Calculated properties

Calculations on Ti4CP2 (space group Pbam) with r²SCAN yield a unscreened plasma energy of free electrons of 2.18 eV, a least unscreened plasma energy over polarisations of 1.98 eV, a lowest plasmon of 9.74 eV, a sunlight absorbed by an opaque piece of 50 %, a daylight through a 10 nm film of 34 % and a width of hyperbolic range of 0.00 eV.